r2SCAN gives Ru<sub>2</sub>La<sub>2</sub>Ca<sub>3</sub> (C2/m) (remark: metallic, and in good metals electrons carry most of the heat) a bulk-to-shear modulus ratio of 1.90, a longitudinal sound velocity v<sub>L</sub> of 3.32 km/s, a transverse sound velocity of 1.85 km/s, a v<sub>m</sub> of 2.06 km/s, a θ<sub>D</sub> of 197 K and a lower limit of lattice thermal conductivity of 0.40 W/(m·K).